Calculated properties

DFT (r2SCAN) gives the orthorhombic Sn₆Au₂Mn (1 0 0) surface [Immm, #71] (9.0 Å slab) a total magnetic moment per atom of 0.35 μ_B/atom.
r²SCAN+SOC gives a neutral Rb-on-Fr antisite in Fr2RbNbTe4 [I-42m] (32-atom cell, from the pure elements) (remark: doubtful: it includes the strain energy of another functional's geometry) a formation energy of 0.04 eV.
DFT (r2SCAN) predicts that the (101) surface of Nb4CoAs [P4/mcc] (7.8 Å film) has a surface formation energy of 2.19 J/m².
PBEsol+SOC gives a (010)-oriented slab of Zr₂O (t ≈ 8 Å, outermost Zr atoms replaced with Hf) an E_vac − E_F of 3.96 eV.
DFT (r2SCAN) gives the (1 0 0) surface plane of orthorhombic HgSe (mercury(II) selenide) [Pmn2₁, #31] (9.8 Å slab) a surface formation energy of 0.03 J/m².
DFT (r2SCAN) predicts that a V_Ga× center (site 2 of 2) in rhombohedral Ga₂Zn₃Se₆ [R3, #146] (44-atom simulation cell) (remark: doubtful: the moment doesn't fit the electron count, so bands are partly filled on this k-mesh) has a M_tot per cell of 1.265 μ_B and a max. atomic spin moment m_s of 0.293 μ_B.
DFT (LDA) gives the orthorhombic perovskite calcium iridate (0 0 1) surface (5.3 Å slab) an E_vac − E_F of 4.62 eV.
r²SCAN+SOC gives a neutral Te-on-Hf antisite in HfZrCTe [P63mc] (32-atom cell, from the pure elements) a formation energy of 5.81 eV.